DFT results

DFT-HSE06 predicts that threefold vacancy beside Nb and Si in HfO2 at Δμ(O) = −3 eV has a relaxation energy of the first added electron of 0.992 eV, an optical trap energy of the first electron of 3.68 eV, an effective U of 0.851 eV and an E_B of 0.620 eV.

DFT-r2SCAN predicts that RuSi51 [R3] has a D_calc of 2.43 g/cm^3 and a crystal binding energy relative to isolated atoms of 4.68 eV per atom.